Computed values

the FeCoB(010) surface (Ima2) (5.0 Å thin film) was studied in PBEsol, where its total magnetic moment per atom equals 1.07 μB per atom.
A neutral missing cadmium atom in Cd2ZnS3 (Imm2) (30-atom cell, chemical potentials of the pure elements) was studied in PBE (remark: doubtful), where its defect formation enthalpy ΔHf equals 3.96 eV.